Calculated properties

formula  symmetry  system  theory  result
ordered Na0.5Li0.5Ge  Imm2  -  GGA-PBEsol  N(E) within ~0.2 eV of E_F 0.145 states/eV per atom; mean Fermi velocity ⟨v_F⟩ 4.334 10⁵ m/s
VInP2I2  P-6m2  biaxial ε_∥ = +1%, (0001) plane  MS2  N(E) within ~0.2 eV of E_F 0.400 states/eV per atom
TiPdSi2 (titanium palladium silicide)  P2_1/m  -  GGA-PBEsol  N(E) within ~0.2 eV of E_F 0.333 states/eV per atom
intermetallic W3Pt  Pm-3m  -  DFT-LDA  N(E) within ~0.2 eV of E_F 0.727 states/eV per atom; mean Fermi velocity ⟨v_F⟩ 6.519 10⁵ m/s; Hill shear modulus 139.2 GPa; Young's modulus E in the Hill approximation 368.4 GPa; C11 448.5 GPa; C12 295.3 GPa